Calculated properties

[Boltzmann transport at a constant relaxation time (r2SCAN's bands fitted to HSE06's, with spin-orbit coupling)] Sr3BiN (Pm-3m), temperature: 900, bands: hse06: undoped Seebeck coefficient at 900 K = 45 μV K⁻¹